Calculated properties

near-interfacial C DB (three back bonds to Si) with added F in a stack of SiO₂ on {0001}-oriented 4H-SiC, 0.9 Å into the 4H-SiC from interface 2, the C face, (000-1), of 4H-SiC against SiO2 by r²SCAN (remark: one site in one model; the site was built around H, so may be tight; a lower structure may be missing; not checked against measurements) -> passivation reaction energy referenced to F₂ molecules, with the Fermi level at midgap of 4H-SiC (negative = exothermic) -2.80 eV, passivation reaction energy (negative if exothermic) from HF, releasing 1/2 H2 (Fermi level at mid-gap of 4H-SiC) 0.01 eV
the reaction SiF2CH3* → SiFCH3* + F* on Si-terminated PtSi(011) (axes b < a < c) by harmonic transition-state theory on RPBE//rev-vdW-DF2 -> log10 of the forward rate coefficient in s⁻¹ at 200 °C 3.0, log10 of the forward rate coefficient in s⁻¹ at 300 °C 4.6, log10 of the forward rate coefficient in s⁻¹ at 400 °C 5.8, log10(k_rev/s⁻¹) at 300 °C, per site at unit coverages 3.6